DFT results

cubic strontium hafnate (space group Pm3̄m), under 4.5 GPa / r²SCAN (remark: doubtful) / c11 406.7 GPa / polycrystalline Poisson's ratio ν (Hill average) 0.256 / longitudinal sound speed in the polycrystalline material 6.703 km s⁻¹; vs experiment: SrHfO3 (orthorhombic perovskite, Pnma) at ambient pressure: longitudinal speed of sound = 6118 m/s (ceramic, 298 K, 91% dense, ultrasonic pulse-echo)
HgPbSe₂ (space group R3̄m) / PET-MAD-S 1.6 (machine-learned potential) / c11 71.89 GPa / c12 52.27 GPa / c13 41.15 GPa / c33 80.23 GPa / c44 6.13 GPa
Zr₂Ba₂Se₃Te₃ (space group P6̄m2) / MACE-MPA-0 (machine-learned potential) / c11 56.86 GPa / c12 28.88 GPa / c13 17.01 GPa / c33 57.51 GPa / c44 -9.78 GPa
Mg₃BeO₄ (space group P3m1) / MACE-MPA-0+D3(BJ) (machine-learned potential) / c11 126.4 GPa / c12 178.1 GPa / c13 92.75 GPa / c33 227.4 GPa / c44 46.80 GPa
ZnPbSSe (space group R3m) / MACE-MPA-0 (machine-learned potential) (remark: doubtful: it relaxed to a cell whose proportions differ from the given one's by over 8%) / c11 45.18 GPa / c12 48.02 GPa / c13 5.08 GPa / c33 18.95 GPa / c44 -17.47 GPa
WNbCO (space group P3m1) / PET-OMAD-S (machine-learned potential) / c11 240.3 GPa / c12 177.6 GPa / c13 226.7 GPa / c33 472.0 GPa / c44 18.48 GPa
D022 TaPd₃ / EAM (force field) / c11 204.4 GPa / c12 249.9 GPa / c13 171.7 GPa / c33 217.4 GPa / c44 53.71 GPa
CsCl-type AlPt / EAM (force field) / c11 46.72 GPa / c12 122.7 GPa / c44 33.99 GPa
Nb2C (space group Fd-3m) / PET-OMat-S (machine-learned potential) (remark: doubtful: the cell is unstable against strain in DFT) / c11 194.9 GPa / c12 209.2 GPa / c44 85.94 GPa
La₄Se₃S (space group Pm3̄m), keeping the Lu₄Se₃S lattice / PET-OMat-S (machine-learned potential) / c11 479.4 GPa / c12 46.80 GPa / c44 -1.44 GPa
titanium (Ti) (space group Im3̄m) / GFN1-xTB (tight binding) / c11 105.6 GPa / c12 147.5 GPa / c44 92.38 GPa
lanthanum disilicide (LaSi₂) (space group P4₁32) / r²SCAN (remark: doubtful: the cell is unstable against strain in DFT) / c11 -71.78 GPa / c12 159.2 GPa / c44 21.27 GPa